DFT results

crystal & space group & functional & calculated onset above band gap [eV] & onset of direct absorption at 10 per μm [eV] & direct absorption at 589 nm [per μm] & efficiency of an ideal solar cell 0.5 μm thick by direct absorption [%] \\
\hline
Ba$_{2}$CaNpS$_{6}$ & P2$_{1}$/c & r2SCAN+rVV10 shifted to the HSE06 gap & 0.10 & 1.92 & 22 & 26.7 \\
Sr$_{3}$Cu$_{2}$Cd$_{2}$Sb$_{4}$ & P$\bar{3}$m1 & r2SCAN+rVV10 shifted to the HSE06 gap & 0.80 & 2.15 & 6.8 & 12.0 \\
Fr2H2Po & C2/c & r2SCAN shifted to the HSE06 gap with spin–orbit coupling & 0.32 & 2.70 & 0.00 & 10.4 \\
AgAlGeSe$_{4}$ & I$\bar{4}$ & r2SCAN+rVV10 shifted to the HSE06 gap & 0.08 & 2.82 & 0.00 & 11.1 \\
Rb$_{2}$VCl$_{6}$ & Immm & r2SCAN+U+rVV10 shifted to the HSE06 gap & 0.38 & 3.22 & 0.00 & 6.3 \\
CuFe$_{5}$(PO$_{4}$)$_{6}$ & R3 & r2SCAN+U shifted to the HSE06 gap & 0.02 & 2.19 & 0.00 & 19.6 \\
Rb$_{2}$Li$_{2}$RhO$_{4}$ & C2/m & r2SCAN shifted to the HSE06 gap & 0.06 & 1.68 & 26 & 25.4 \\
ordered K$_{0.75}$Na$_{0.25}$Si & P2$_{1}$/c & r2SCAN shifted to the HSE06 gap & 0.27 & 2.25 & 5.5 & 19.6 \\
Na$_{3}$Ba$_{2}$EuBiSb$_{2}$ & Amm2 & r2SCAN+rVV10 shifted to the HSE06 gap & 0.00 & 2.66 & 4.5 & 31.7 \\
MnSb$_{4}$Se$_{7}$ & C2/m & r2SCAN+rVV10 shifted to the HSE06 gap & 0.22 & 1.28 & 44 & 21.6 \\
KZnRuCl6 & P312 & r2SCAN+rVV10 shifted to the HSE06 gap & 0.03 & 2.29 & 2.3 & 11.9 \\
Ti$_{2}$Fe$_{3}$As$_{2}$ & R3m & r2SCAN shifted to the HSE06 gap & 0.10 & 2.09 & 11 & 24.4 \\